Simulation summary

Ge(100)-(2×1), with one OH and one H on each dimer, and every OH on the same side of the row, surface Ge atom (bonded to 3 Ge, and to Cl of the adsorbate; 1.7 Å below the adsorbate-free surface's top heavy atom) beside reacted BCl3 (split into BCl2HO (with OH from the slab, with no bond to the surface) and Cl (on Ge)), coverage 0.78 per nm²
functional: r²SCAN ΔSCF on r²SCAN+rVV10 geometries
remark: its lab check passed, but had no case like this; a 3p hole stands in for the 3d one; other products may be lower
Ge 3d5/2 binding energy (referenced to the vacuum level of the adsorbate-free surface, calibrated to one measured line): 34.45 eV
ΔBE(Ge 3d5/2) vs. the substrate peak: 0.61 eV
Ge 3d5/2 initial-state shift vs. the substrate line: 0.44 eV
final-state contribution to the Ge 3d5/2 core-level shift relative to the substrate peak: 0.17 eV